## trigonal O6 Pb1 Rh1 Te1 [No. 163]
DFT-r2SCAN results
sizes of spin moments (with spin-orbit coupling, Rh): 0.45 μB

## Hf6Co5Cu [Immm]
DFT-r2SCAN results
sizes of spin moments (with spin-orbit coupling, Hf): 0.20 μB
sizes of spin moments (with spin-orbit coupling, Co): 1.44 μB
net spin moment (with spin-orbit coupling): 4.25 μB per formula unit

## trigonal Cs2 F6 U1 [No. 164]
r2SCAN+U results
sizes of spin moments (with spin-orbit coupling, U): 1.57 μB
net spin moment (with spin-orbit coupling): 1.91 μB per formula unit

## tetragonal Li1 O6 Ru1 Te1 [No. 102]
DFT-r2SCAN results
sizes of spin moments (with spin-orbit coupling, Ru): 1.48 μB
sizes of spin moments (with spin-orbit coupling, O): 0.11 μB

## monoclinic Br4 I3 S1 V3 [No. 8]
r2SCAN+U+rVV10 results
sizes of spin moments (with spin-orbit coupling, V): 1.86 μB
net spin moment (with spin-orbit coupling): 6.02 μB per formula unit

## tetragonal Fe2 Ir6 Zn1 [No. 136]
DFT-r2SCAN results
sizes of spin moments (with spin-orbit coupling, Fe): 3.14 μB
net spin moment (with spin-orbit coupling): 6.37 μB per formula unit

## Np(HF2)F4 [C2/m]
r2SCAN+rVV10 results
sizes of spin moments (with spin-orbit coupling, Np): 1.62 μB
net spin moment (with spin-orbit coupling): 1.88 μB per formula unit

## TlBaVF6 [P3m1]
r2SCAN+U results
sizes of spin moments (with spin-orbit coupling, V): 1.53 μB
net spin moment (with spin-orbit coupling): 2.00 μB per formula unit

## tetragonal Mn1 Pt3 Si4 Sr2 [No. 115]
DFT-r2SCAN results
sizes of spin moments (with spin-orbit coupling, Mn): 3.59 μB
net spin moment (with spin-orbit coupling): 3.40 μB per formula unit

## monoclinic Cs3 La1 Pu2 S6 [No. 12]
r2SCAN+rVV10 results
sizes of spin moments (with spin-orbit coupling, Pu): 4.57 μB
net spin moment (with spin-orbit coupling): 9.71 μB per formula unit

## monoclinic Lu1 O6 Sr2 W1 [No. 12]
r2SCAN+U results
sizes of spin moments (with spin-orbit coupling, W): 0.41 μB

## Cs3NaIrO4 [C2/c]
DFT-r2SCAN results
sizes of spin moments (with spin-orbit coupling, Ir): 1.12 μB
sizes of spin moments (with spin-orbit coupling, O): 0.26 μB

## orthorhombic Mn2 Sn7 Sr3 [No. 65]
DFT-r2SCAN results
sizes of spin moments (with spin-orbit coupling, Mn): 3.83 μB

## Tl2HgNpBr8 [P2/m]
r2SCAN+rVV10 results
sizes of spin moments (with spin-orbit coupling, Np): 2.83 μB
net spin moment (with spin-orbit coupling): 2.88 μB per formula unit

## monoclinic Ac2 Ce3 La1 N6 [No. 12]
DFT-r2SCAN results
sizes of spin moments (with spin-orbit coupling, Ce): 0.45 μB

## tetragonal Ac1 Cs1 Mo2 O7 [No. 123]
r2SCAN+U results
sizes of spin moments (with spin-orbit coupling, Mo): 0.41 μB

## monoclinic Ag1 F5 Pu1 [No. 15]
DFT-r2SCAN results
sizes of spin moments (with spin-orbit coupling, Pu): 3.33 μB
net spin moment (with spin-orbit coupling): 3.84 μB per formula unit

## rhombohedral Ag1 Br6 Mn1 Tl2 [No. 148]
r2SCAN+U+rVV10 results
sizes of spin moments (with spin-orbit coupling, Ag): 0.18 μB
sizes of spin moments (with spin-orbit coupling, Mn): 4.27 μB
net spin moment (with spin-orbit coupling): 4.01 μB per formula unit

## orthorhombic Cr1 Pt2 Rh3 [No. 65]
DFT-r2SCAN results
sizes of spin moments (with spin-orbit coupling, Cr): 2.59 μB

## tetragonal Ni1 O6 Pt1 Sb1 [No. 102]
r2SCAN+U results
sizes of spin moments (with spin-orbit coupling, Ni): 1.73 μB
sizes of spin moments (with spin-orbit coupling, Pt): 0.25 μB
sizes of spin moments (with spin-orbit coupling, O): 0.11 μB
net spin moment (with spin-orbit coupling): 2.81 μB per formula unit

## cubic K1 O3 Pu1 [No. 221]
r2SCAN+U results
sizes of spin moments (with spin-orbit coupling, Pu): 2.58 μB

## HfZrTa4 [F-43m]
DFT-r2SCAN results
sizes of spin moments (with spin-orbit coupling, Hf): 0.20 μB
sizes of spin moments (with spin-orbit coupling, Zr): 0.28 μB
net spin moment (with spin-orbit coupling): 1.59 μB per formula unit

## monoclinic F6 Sn1 U1 [No. 13]
r2SCAN+rVV10 results
sizes of spin moments (with spin-orbit coupling, U): 1.56 μB
net spin moment (with spin-orbit coupling): 1.88 μB per formula unit

## orthorhombic Fe1 Hf1 S3 Tl1 [No. 63]
DFT-r2SCAN results
sizes of spin moments (with spin-orbit coupling, Fe): 2.79 μB

## orthorhombic Al1 Co2 Hf2 [No. 71]
DFT-r2SCAN results
sizes of spin moments (with spin-orbit coupling, Co): 0.37 μB

## rhombohedral Bi1 Eu1 O6 Sr2 [No. 148]
DFT-r2SCAN results
sizes of spin moments (with spin-orbit coupling, Eu): 5.89 μB
net spin moment (with spin-orbit coupling): 5.98 μB per formula unit

## monoclinic Br1 Cr1 I2 [No. 12]
r2SCAN+U+rVV10 results
sizes of spin moments (with spin-orbit coupling, Cr): 3.05 μB
net spin moment (with spin-orbit coupling): 3.02 μB per formula unit

## tetragonal Cd2 F8 U1 [No. 121]
r2SCAN+U results
sizes of spin moments (with spin-orbit coupling, U): 1.54 μB
net spin moment (with spin-orbit coupling): 1.87 μB per formula unit

## rhombohedral Cl6 Cs2 Hg1 Mo1 [No. 166]
r2SCAN+U+rVV10 results
sizes of spin moments (with spin-orbit coupling, Hg): 0.31 μB

## triclinic Cr1 F6 Sn2 [No. 2]
r2SCAN+U+rVV10 results
sizes of spin moments (with spin-orbit coupling, Cr): 3.09 μB

## monoclinic Ga1 O5 Sr1 U1 [No. 15]
r2SCAN+U results
sizes of spin moments (with spin-orbit coupling, U): 0.83 μB

## tetragonal Au3 Co1 Y4 [No. 123]
DFT-r2SCAN results
sizes of spin moments (with spin-orbit coupling, Co): 1.62 μB
net spin moment (with spin-orbit coupling): 0.91 μB per formula unit